Calculated properties

Pt7BiSb2 (I4/mmm) | r2SCAN | plasma frequency 3.59 eV | rms Fermi velocity 5.85 ×10⁵ m/s | resistivity times mean free path 23.7 ×10⁻¹⁶ Ω m² | lowest plasma frequency 3.33 eV | highest plasma frequency 3.72 eV | resistivity times mean free path along best axis 21.9 ×10⁻¹⁶ Ω m²
A15 Zr3Au | r2SCAN | plasma frequency 3.67 eV | rms Fermi velocity 3.37 ×10⁵ m/s | resistivity times mean free path 14.0 ×10⁻¹⁶ Ω m²
YPd6As4 (P-6m2) | r2SCAN | plasma frequency 3.10 eV | rms Fermi velocity 4.05 ×10⁵ m/s | resistivity times mean free path 23.2 ×10⁻¹⁶ Ω m² | lowest plasma frequency 2.49 eV | highest plasma frequency 4.06 eV | resistivity times mean free path along best axis 14.6 ×10⁻¹⁶ Ω m²
GdY3Ag4 (P4/mmm) | r2SCAN | plasma frequency 4.14 eV | rms Fermi velocity 5.49 ×10⁵ m/s | resistivity times mean free path 16.5 ×10⁻¹⁶ Ω m² | lowest plasma frequency 4.10 eV | highest plasma frequency 4.21 eV | resistivity times mean free path along best axis 16.1 ×10⁻¹⁶ Ω m²
Sc2Ni15Ir2 (R-3m) | r2SCAN | plasma frequency 3.20 eV | rms Fermi velocity 2.22 ×10⁵ m/s | resistivity times mean free path 13.8 ×10⁻¹⁶ Ω m² | lowest plasma frequency 2.99 eV | highest plasma frequency 3.59 eV | resistivity times mean free path along best axis 11.0 ×10⁻¹⁶ Ω m²
Ti2Nb4Ge3C3 (C2/c) | r2SCAN | plasma frequency 3.95 eV | rms Fermi velocity 4.12 ×10⁵ m/s | resistivity times mean free path 14.8 ×10⁻¹⁶ Ω m² | lowest plasma frequency 2.96 eV | highest plasma frequency 4.42 eV | resistivity times mean free path along best axis 12.2 ×10⁻¹⁶ Ω m²
Sr2AgAuBi2 (P3m1) | r2SCAN+rVV10 | plasma frequency 0.90 eV | rms Fermi velocity 5.10 ×10⁵ m/s | resistivity times mean free path 342 ×10⁻¹⁶ Ω m² | lowest plasma frequency 0.42 eV | highest plasma frequency 1.07 eV | resistivity times mean free path along best axis 260 ×10⁻¹⁶ Ω m²
MgIr2Ge (P4/mmm) | r2SCAN | plasma frequency 4.18 eV | rms Fermi velocity 5.57 ×10⁵ m/s | resistivity times mean free path 20.6 ×10⁻¹⁶ Ω m² | lowest plasma frequency 3.96 eV | highest plasma frequency 4.60 eV | resistivity times mean free path along best axis 14.9 ×10⁻¹⁶ Ω m²
Sr3Ag4In4 (Immm) | r2SCAN | plasma frequency 4.54 eV | rms Fermi velocity 6.01 ×10⁵ m/s | resistivity times mean free path 15.7 ×10⁻¹⁶ Ω m² | lowest plasma frequency 3.54 eV | highest plasma frequency 5.11 eV | resistivity times mean free path along best axis 12.9 ×10⁻¹⁶ Ω m²
Zr6As2O (C2/m) | r2SCAN | plasma frequency 2.74 eV | rms Fermi velocity 3.17 ×10⁵ m/s | resistivity times mean free path 22.4 ×10⁻¹⁶ Ω m² | lowest plasma frequency 1.96 eV | highest plasma frequency 3.07 eV | resistivity times mean free path along best axis 18.0 ×10⁻¹⁶ Ω m²
CaMgRh2Ge2 (P4mm) | r2SCAN | plasma frequency 3.76 eV | rms Fermi velocity 5.00 ×10⁵ m/s | resistivity times mean free path 18.4 ×10⁻¹⁶ Ω m² | lowest plasma frequency 3.70 eV | highest plasma frequency 3.79 eV | resistivity times mean free path along best axis 17.5 ×10⁻¹⁶ Ω m²
CaSc4Se5 (C2/m) | r2SCAN | plasma frequency 3.06 eV | rms Fermi velocity 4.04 ×10⁵ m/s | resistivity times mean free path 22.6 ×10⁻¹⁶ Ω m² | lowest plasma frequency 2.17 eV | highest plasma frequency 4.02 eV | resistivity times mean free path along best axis 14.6 ×10⁻¹⁶ Ω m²
Ca2MgRh4Ge3 (P-4m2) | r2SCAN | plasma frequency 3.87 eV | rms Fermi velocity 5.34 ×10⁵ m/s | resistivity times mean free path 18.1 ×10⁻¹⁶ Ω m² | lowest plasma frequency 3.75 eV | highest plasma frequency 3.93 eV | resistivity times mean free path along best axis 17.0 ×10⁻¹⁶ Ω m²
NiGeAs4 (P2_1/c) | r2SCAN | plasma frequency 2.87 eV | rms Fermi velocity 4.75 ×10⁵ m/s | resistivity times mean free path 31.2 ×10⁻¹⁶ Ω m² | lowest plasma frequency 2.42 eV | highest plasma frequency 3.26 eV | resistivity times mean free path along best axis 25.8 ×10⁻¹⁶ Ω m²
LaIrIn4 (Cmcm) | r2SCAN | plasma frequency 4.16 eV | rms Fermi velocity 6.78 ×10⁵ m/s | resistivity times mean free path 20.3 ×10⁻¹⁶ Ω m² | lowest plasma frequency 3.02 eV | highest plasma frequency 5.06 eV | resistivity times mean free path along best axis 13.5 ×10⁻¹⁶ Ω m²
ScZrN (P3m1) | r2SCAN | plasma frequency 2.82 eV | rms Fermi velocity 3.02 ×10⁵ m/s | resistivity times mean free path 21.0 ×10⁻¹⁶ Ω m² | lowest plasma frequency 1.82 eV | highest plasma frequency 3.21 eV | resistivity times mean free path along best axis 17.0 ×10⁻¹⁶ Ω m²